Simulation summary

MACE-MPA-0 (machine-learned potential) gives monoclinic MgRuPb2O6 (#12) an enthalpy of formation of -1.50 eV per atom. r²SCAN gives orthorhombic CuGaSeTe (#24) a highest Γ-point phonon frequency of the simulation cell of 221.7 cm-1.